Calculated properties

## CoIr(10-11) surface in P-3m1, slab thickness = 4.4 Å
r2SCAN results
magnetic moment: 1.30 μB per atom

## CrTi2Zr2N5(110) surface in I4mm, slab thickness = 6.6 Å
PBEsol results
remark: not the ground state
computed E_gap: 0.00 eV

## CoRh2LaB in P2/m, Zn_Co, substitution level 1/6
r2SCAN results
remark: doubtful
energy of substitution: 0.09 eV

## HfGeSi2O8 in Immm, Va_Si⁰, calculated in a cell of 48 atoms
r2SCAN results
mean outward relaxation of the nearest neighbours around the defect: 0.218 Å
largest displacement magnitude among host-lattice atoms: 0.395 Å